DFT results

transition-state theory on rev-vdW-DF2//r2SCAN+rVV10 predicts that the reaction aniline → NHPh* + H* (by N-H scission, opening one of the surface's Si-O bonds) on amorphous SiO2 surface with an OH density of 4.1 nm⁻² (1.45 nm² cell, gas at 10 Pa) (remark: this method missed its lab check on sticking probabilities; one patch of a glass that a learned potential made; the product can fall back, so it assumes a further step that takes 1 s; the slab has a lower form; with estimated vibrations) has a log10(r_net / s⁻¹) per site at 150 °C, competing reactions neglected of -11.1, a log10(r_net / s⁻¹) per site at 250 °C, competing reactions neglected of -11.5, a log10(r_net / s⁻¹) per site at 350 °C, competing reactions neglected of -12.0 and a log10(r_net / s⁻¹) per site at 450 °C, competing reactions neglected of -12.4.